{"formula": "Li2O4Pd3", "sg": "Immm", "xc": "HISS", "electron effective mass [m_e]": 1.06}
{"formula": "ordered Ga0.75Al0.25N", "sg": "P-43m", "case": "+2.4% equibiaxial strain in (001)", "xc": "PET-OMat-S (machine-learned potential)", "energy relative to the unstrained cell [meV/atom]": 10.48, "mean in-plane stress, positive in tension [GPa]": 5.978}
{"formula": "ordered ZrGe0.25Sn0.75", "sg": "P-43m", "xc": "PBEsol+SOC", "density of states within about 0.2 eV of the Fermi level [states/eV per atom]": 0.494}
{"formula": "La6MnN2Zn", "sg": "I4/mmm", "case": "+2.4% equibiaxial strain in (110)", "xc": "DFT (PBEsol)", "remark": "without LO-TO splitting", "highest zone-center phonon [cm-1]": 344}
{"formula": "Cd4SSe3", "sg": "P-43m", "xc": "hybrid DFT (HSE06)", "calculated band gap [eV]": 1.62}
{"formula": "Cu2RuSc2", "sg": "I4/mmm", "xc": "DFT (PBEsol)", "elastic constant C33 [GPa]": 196.7, "elastic constant C44 [GPa]": 59.82, "Poisson's ratio (Hill average)": 0.295, "longitudinal speed of sound in a polycrystal [km/s]": 5.502, "transverse speed of sound in a polycrystal [km/s]": 2.964, "elastic Debye temperature [K]": 398.1}
{"formula": "Ag10InSn", "sg": "C2/m", "xc": "DFT (r2SCAN)", "volume [Å³/atom]": 18.1}
{"formula": "NaSSeY", "sg": "R3m", "xc": "hybrid DFT (HSE06)", "calculated smallest direct gap [eV]": 3.802}